Computed values

Formula  Symmetry  System  Functional  Remark  Result
pristine NiAl(110)  -  surface Al atom (bonded to 6 Ni and 4 Al, and to Cl of the adsorbate; 0.1 Å below the adsorbate-free surface's top heavy atom; one of 3 alike) beside reacted WCl6 (split into Cl4W (on Al and Ni) and 2 × Cl (on Al and Ni)), coverage 1.08 per nm²  r2SCAN ΔSCF on r2SCAN+rVV10 geometries  its lab check passed, but had no case like this; other products may be lower  ΔEB(Al 2p3/2) relative to the substrate line 0.46 eV; initial-state part of BE(Al 2p3/2) − BE(substrate Al 2p3/2) 0.59 eV; final-state contribution to the Al 2p3/2 core-level shift relative to the substrate peak -0.13 eV
gas-phase dissociative ionization e⁻ + GaMe3(NMe3) → GaMe2(NMe3)⁺ + CH3 + 2 e⁻  -  -  r2SCAN-D4//ωB97X-D3(BJ)  not checked against measurements  0 K thermochemical threshold energy 7.88 eV
Ag_3 on clean distorted-cubic TaN(100)  -  lowest form found, unreacted with the surface  RPBE  the same calculation in r2SCAN+rVV10 missed its lab check; a soft, vacancy-free slab, unlike the real crystal  cluster binding energy per atom vs. separated adatoms on the surface (positive = bound) 0.16 eV; E_detach (one atom to an isolated adatom) 0.27 eV; per-atom energy with the bulk metal as zero 0.54 eV; average energy per atom needed to remove all atoms of the cluster from the surface to vacuum as free atoms 1.47 eV
the gas-phase dissociative electron attachment e⁻ + HfCpCl2 → HfCl2 + Cp⁻  -  -  ωB97M-V//ωB97X-D3(BJ)  not checked against measurements  0 K thermochemical threshold energy 2.76 eV
the reaction CHCCH* → CHC* + CH* on Mo(110)  -  -  optB88-vdW//rev-vdW-DF2  not checked against measurements  ΔE_rxn (species adsorbed separately) -0.83 eV
gas-phase reaction Lu(OEt)3 → LuH(OEt)2 + MeCHO  -  -  ωB97M-V//PBE0-D3(BJ)  not checked against measurements; the saddle lies below the separated products  single-step enthalpy barrier at 298 K 125.4 kJ/mol; Gibbs activation energy of the one-step reaction at 298 K and 1 bar 132 kJ/mol; Gibbs activation energy of the one-step reaction at 500 K and 1 bar 136 kJ/mol; Gibbs activation energy of the one-step reaction at 700 K and 1 bar 139 kJ/mol
gaseous n-C3F7OCF=CF2  -  name: perfluoro(propyl vinyl ether)  ωB97M-V//ωB97X-D3(BJ)  -  cation relaxation energy (E_relaxed − E_neutral geometry) -1.02 eV
gaseous Ga(OAc)3  -  name: tris(acetato)gallium  ωB97X-D3(BJ)  -  r(Ga-O) (center to ligand) 2.008 Å; minimum O-Ga-O angle 65 degrees; max. bond angle O-Ga-O 158 degrees
Σ3 (22-1)/(001)[1-10] asymmetric tilt grain boundary in rock-salt TaC  -  -  PBEsol + Landauer transport  the same calculation in r2SCAN missed its lab check on pure metals' clean boundaries  RA 1.86 fΩ m²; mean electron reflectance with the (22-1) grain as the incident side 68.5 %; mean electron reflectance with the (001) grain as the incident side 62.6 %; area-normalized Landauer conductance 0.3524 ×10¹⁵ S/m²
CoSi2  Fm-3m  substitutional Cl on the Si site  DFT (r2SCAN)  not checked against measurements  formation energy relative to the most stable Cl site in the extreme Co-rich limit, where a native defect has zero formation energy 0.00 eV; formation energy relative to the most stable Cl site in the extreme Si-rich limit, where a native defect has zero formation energy 1.20 eV; relative formation energy of Cl (most stable site = 0) at chemical potentials midway between the two limits 0.49 eV
electron-impact dissociative attachment of ZrBr3 gas forming ZrBr2 and Br⁻  -  -  B2GP-PLYP-D3(BJ)//ωB97X-D3(BJ)  not checked against measurements  0 K thermochemical threshold energy 1.41 eV
Gd-doped monoclinic Hf0.5Zr0.5O2 (P21/c) with Gd on 12.5% of cation sites and charge-compensating vacancies on 3.12% of O sites  -  stress-free, one quasi-random Hf14Zr14Gd4O62 cell  r2SCAN+rVV10  not checked against measurements  direction-averaged optical permittivity 4.62
In2O3 (Ia-3) with Al on 1.56% of the In sites (4.8×10²⁰ cm⁻³)  -  periodic array of neutral dopants, site beside 6 O, at the undoped r2SCAN lattice, site symmetry -3, no spin-orbit coupling  TASK on r2SCAN geometries  not checked against measurements; another form is close in energy, and other methods may prefer it  CB group velocity divided by that of the pristine host, corrected for supercell folding and taken at the level one electron per impurity atom would reach 0.99; spectral weight retained by the unfolded CB at the energy that one electron per dopant would fill it to 99 %; Al character of the CB (at EF for 1 e⁻ per dopant) 0.2 %; contribution of the replaced host atom to the conduction band before doping, at the Fermi level for one electron per dopant 0.9 %
amorphous TiO2  -  -  HSE06 on r2SCAN+rVV10 cells  a learned potential made the glass  calculated electronic gap with band tails included 4.20 eV
h-BN  P63/mmc  H-H pair (H_i–H_i), at the measured lattice, charge -1, spin 1/2, about C2h symmetry, nucleus: N with 3 B at 1.44 to 1.46 Å, 3.15 Å from the atom with the most spin, mean of 4 alike  hybrid DFT (HSE06)  this charge is never the stable one  ¹⁴N HFC principal value Aii (lowest in magnitude) -0.09 MHz; ¹⁴N principal hyperfine coupling constant (middle by magnitude) -0.26 MHz; ¹⁴N HFC tensor principal value of greatest magnitude 0.63 MHz; core-polarization contribution to the ¹⁴N isotropic hyperfine coupling constant -0.24 MHz
clean Ru(0001)  -  bis(ethylcyclopentadienyl)ruthenium adsorbed on a full inhibitor layer of trimethylamine (bound by NMe3 → C3H8N* + ½ H2; 3.2 per nm²), less one molecule per cell,, 1.57 nm² cell  optB88-vdW//r2SCAN+rVV10  not checked against measurements  adsorption energy of the intact molecule, negative when bound -1.09 eV
5-layer stack of H-MoTe2 in AbA BcB CaC AbA BcB stacking  -  sites lettered from the bottom, anions in capitals  r2SCAN+rVV10  not checked against measurements  CBM at 0.60 of Γ→K vs. vacuum (top surface) -4.114 eV; layer 1 contribution to the CBM (layers counted from the bottom) 30 %; layer 2 contribution to the CBM (layers counted from the bottom) 41 %; layer 3 contribution to the CBM (layers counted from the bottom) 22 %; layer 4 contribution to the CBM (layers counted from the bottom) 7 %; layer 5 contribution to the CBM (layers counted from the bottom) 1 %
the gas-phase dissociative ionization e⁻ + Pt(MeCp)Me2 → PtMe2 + MeCp⁺ + 2 e⁻  -  -  PBE0-D3(BJ)//ωB97X-D3(BJ)  not checked against measurements; a ground state's spin is unsure  0 K thermochemical threshold energy 10.19 eV
gaseous InH2(OH2)  -  name: aquadihydridoindium  ωB97M-V//ωB97X-D3(BJ)  -  cation relaxation energy (E_relaxed − E_neutral geometry) -1.27 eV; energy of the optimised anion (weakly bound fragments) relative to the anion at the neutral geometry -0.99 eV
Ti3AlC(001)/m-HfO2(001)/Ti3AlC(001) stack with an interstitial N  -  in the electrode's outer plane at interface 1, 7.5×10¹³ per cm²  DFT (PBEsol)  one site in one model  Bader partial charge of N -2.11 e
the aqueous cleavage of the Si-N bond of SiH(NH2)2-NHSiH3 (a cluster model of hydrogen-rich nitride or polysilazane) by water (helped by H3PO4)  -  3 further explicit waters, etchant at 1 mol/L, associative path  PBE0-D3(BJ)/SMD//B3LYP-D4  this method missed its lab check; no saddle was found, so a constrained structure stands in for it  Gibbs energy of the eighth transition state relative to the separated reactants (Si-N breaks, 25 °C) -27.1 kJ/mol
interstitial H in amorphous In-Zn oxide (In:Zn = 5:1)  -  174-atom sample no. 6  HSE06 (relaxed in HSE06)  a learned potential made the glass; not checked against measurements; the RPA puts such levels lower in energy  E_CBM − ε(+1/-1) for the lowest-energy site at each q (hydride only at q = -1) -1.27 eV; energy of the conduction band minimum relative to the (+1/-1) transition level, between each charge state's most favourable site -1.15 eV
HfO2  P42/nmc  substitutional In on the Hf site  r2SCAN with HSE06 band edges  the host's gap may be too narrow; the carriers probably lie mostly on the host's atoms; this method missed its lab check  E(-/3-) - E_VBM 5.30 eV; E_CBM - E(-/3-) 1.06 eV
beta-Ga2O3  C2/m  H-H pair (H_i–H_i), in its lowest form at each charge  DD-r2SCAN  the pair may not be bound; not checked against measurements  relaxation volume (charge state +2, electron reservoir at the VBM) 5.8 Å^3; relaxation volume for q = +2, EF at the CBM 20.1 Å^3; strain derivative of the defect formation energy, dE_f/dε, for biaxial tension in the (001) plane, q = +2, EF at the VBM -56 meV/%; dE_f/dε (uniaxial stress ∥ [100], tensile ε > 0, q = +2, EF = E_VBM) -29 meV/%